Simulation summary

Al2TeSSe (#9) / LAK (remark: doubtful: it includes the strain energy of another functional's geometry) / formation energy: -0.87 eV atom⁻¹